DFT-r2SCAN gives a Ga atom (bonded to 4 O; 3.00 Å from the defect) at an O vacancy holding one H (charge +1; as H on metal; the missing O was bonded to 1 In, 1 Ga and 2 Zn; nearest metals Zn at 1.7 Å, Zn at 1.8 Å, Ga at 2.1 Å, In at 3.0 Å and Zn at 3.2 Å) in a-InGaZnO4 (cooling rate 3 K/ps) (remark: such values missed their lab check; a learned potential made the glass; includes a lasting rearrangement of the glass) a ⁷¹Ga QCC (C_Q) of 15.7 MHz and an electric field gradient asymmetry parameter of 0.81.

HSE06 on r2SCAN geometries gives a Ga atom (bonded to 4 O; 2.46 Å from the defect) at interstitial H (charge +1; as a hydroxyl; nearest metals Ga at 2.5 Å, Ga at 2.5 Å, Zn at 2.6 Å, Zn at 2.9 Å and Ga at 3.1 Å) in amorphous Ga-Zn oxide (Ga:Zn = 5:1) (remark: such values missed their lab check; a learned potential made the glass) a ⁷¹Ga QCC (C_Q) of -26.4 MHz.

DFT-r2SCAN predicts that a Ga atom (neighbours O at 1.87, 1.87 and 1.89 Å; H at 1.56 Å; nearest metal Ga at 3.18 Å; 1.56 Å from the defect) at interstitial H (charge -1; as H on metal; nearest metals Ga at 1.6 Å, Ga at 2.5 Å, Ga at 2.5 Å, In at 2.9 Å and Ga at 3.2 Å) in amorphous indium gallium oxide with an atomic In:Ga ratio of 1:1 (remark: such values missed their lab check; a learned potential made the glass; usually not the lowest form at this charge) has a ⁷¹Ga QCC (C_Q) of -20.0 MHz and an electric field gradient asymmetry parameter of 0.31.

DFT-r2SCAN predicts that a Ga atom (bonded to 4 O; 3.28 Å from the defect) at interstitial H (charge +1; as a hydroxyl; nearest metals Ga at 2.2 Å, Ga at 2.5 Å, Ga at 2.7 Å, In at 2.8 Å and Ga at 3.3 Å) in amorphous In-Ga-Zn oxide (In:Ga:Zn = 2:2:1) (remark: such values missed their lab check; a learned potential made the glass) has a ⁷¹Ga QCC (C_Q) of -12.3 MHz and an electric field gradient asymmetry parameter of 0.59.

DFT-r2SCAN gives a Ga atom (bonded to 4 O; 3.59 Å from the defect) at an O vacancy holding one H (charge +1; as H on metal; the missing O was bonded to 2 In and 2 Zn; nearest metals Zn at 1.9 Å, In at 2.1 Å, In at 2.5 Å, Zn at 3.0 Å and Ga at 3.4 Å) in a-InGaZnO (In:Ga:Zn = 1:1:2) (remark: such values missed their lab check; a learned potential made the glass) a ⁷¹Ga QCC (C_Q) of -10.5 MHz and an electric field gradient asymmetry parameter of 0.34.

HSE06 on r2SCAN geometries predicts that a Ga atom (bonded to 4 O; 3.02 Å from the defect) at an O vacancy (charge +2; the missing O was bonded to 2 In and 1 Ga; nearest metals In at 2.0 Å, In at 2.4 Å, Ga at 2.6 Å, Ga at 3.0 Å and Ga at 3.4 Å) in a-InGaZnO (In:Ga:Zn = 3:2:1) (remark: such values missed their lab check; a learned potential made the glass) has a ⁷¹Ga QCC (C_Q) of -12.6 MHz.

LAK on r2SCAN geometries predicts that a Ga atom (bonded to 4 O at 1.79 to 1.90 Å) in amorphous gallium zinc oxide with an atomic Ga:Zn ratio of 2:1 (pristine structure from quench run 1) (remark: such values missed their lab check; a learned potential made the glass) has a ⁷¹Ga QCC (C_Q) of -20.2 MHz.

HSE06 on r2SCAN geometries predicts that a Ga atom (bonded to 5 O at 1.89 to 2.04 Å) in a-InGaZnO (In:Ga:Zn = 1:4:1) (pristine structure from quench run 2) (remark: such values missed their lab check; a learned potential made the glass) has a ⁷¹Ga QCC (C_Q) of -10.8 MHz.

DFT-r2SCAN gives a Ga atom (bonded to 4 O; 2.85 Å from the defect) at an O vacancy (charge +2; the missing O was bonded to 3 Ga; nearest metals Ga at 2.3 Å, Ga at 2.6 Å, Ga at 2.8 Å, Ga at 2.8 Å and Zn at 2.9 Å) in a-InGaZnO (In:Ga:Zn = 1:3:2) (remark: such values missed their lab check; a learned potential made the glass) a ⁷¹Ga QCC (C_Q) of -17.8 MHz and an electric field gradient asymmetry parameter of 0.82.

LAK on r2SCAN geometries gives a Ga atom (bonded to 4 O; to 5 O without the defect; 2.51 Å from the defect) at an O vacancy (charge +2; the missing O was bonded to 2 In, 1 Ga and 1 Zn; nearest metals Zn at 2.1 Å, In at 2.4 Å, Ga at 2.5 Å, In at 2.7 Å and Zn at 3.3 Å) in amorphous In-Ga-Zn oxide (In:Ga:Zn = 3:1:1) (remark: such values missed their lab check; a learned potential made the glass; includes a lasting rearrangement of the glass) a ⁷¹Ga QCC (C_Q) of 16.3 MHz.

LAK on r2SCAN geometries predicts that a Ga atom (with a share of the trapped electrons; neighbours O at 1.86, 1.90 and 1.98 Å; nearest metal In at 2.62 Å; 3.84 Å from the defect) at interstitial H (charge -1; as a hydroxyl; nearest metals Zn at 2.4 Å, Zn at 2.5 Å, In at 2.6 Å, In at 2.6 Å and In at 2.7 Å) in a-InGaZnO (In:Ga:Zn = 2:1:3) (remark: such values missed their lab check; a learned potential made the glass; metals trap two of the electrons, and in HSE06 such forms are almost never as stable as charge +1; includes a lasting rearrangement of the glass) has a ⁷¹Ga QCC (C_Q) of 28.1 MHz and an electric field gradient asymmetry parameter of 0.28.

DFT-r2SCAN gives a Ga atom (bonded to 4 O; 2.39 Å from the defect) at interstitial H (charge -1; as a hydroxyl; nearest metals Ga at 2.3 Å, Ga at 2.4 Å, Zn at 2.6 Å, Zn at 2.6 Å and Zn at 2.6 Å) in a-InGaZnO (In:Ga:Zn = 2:1:1) (remark: such values missed their lab check; a learned potential made the glass; it may ionize in a larger cell; metals trap two of the electrons, and in HSE06 such forms are almost never as stable as charge +1) a ⁷¹Ga QCC (C_Q) of 27.3 MHz and an electric field gradient asymmetry parameter of 0.25.

LAK on r2SCAN geometries predicts that a Ga atom (bonded to 5 O at 1.85 to 2.04 Å) (the higher in coupling of 2 such) in a-InGaZnO (In:Ga:Zn = 1:2:1) (pristine structure from quench run 2) (remark: such values missed their lab check; a learned potential made the glass) has a ⁷¹Ga QCC (C_Q) of 13.2 MHz.

HSE06 on r2SCAN geometries predicts that a Ga atom (bonded to 6 O; 3.68 Å from the defect) at interstitial H (charge -1; as H on metal; nearest metals Ga at 1.5 Å, Ga at 2.5 Å, In at 2.5 Å, Ga at 3.0 Å and Ga at 3.2 Å) in amorphous In-Ga oxide (In:Ga = 1:5) (remark: such values missed their lab check; a learned potential made the glass; usually not the lowest form at this charge; includes a lasting rearrangement of the glass; the sign means little, as η is near 1) has a ⁷¹Ga QCC (C_Q) of -7.7 MHz.

LAK on r2SCAN geometries predicts that a Ga atom (bonded to 4 O at 1.80 to 1.87 Å) (the 3rd highest in coupling of 3 such) in amorphous gallium zinc oxide with an atomic Ga:Zn ratio of 1:2 (pristine structure from quench run 2) (remark: such values missed their lab check; a learned potential made the glass) has a ⁷¹Ga QCC (C_Q) of -17.6 MHz.

HSE06 on r2SCAN geometries gives a Ga atom (bonded to 4 O; 2.93 Å from the defect) at an O vacancy (charge 0; the missing O was bonded to 1 In, 1 Ga and 1 Zn; nearest metals In at 1.1 Å, Zn at 1.8 Å, Ga at 2.9 Å, Zn at 3.1 Å and Zn at 3.3 Å) in a-InGaZnO (In:Ga:Zn = 1:1:4) (remark: such values missed their lab check; a learned potential made the glass) a ⁷¹Ga QCC (C_Q) of 24.3 MHz.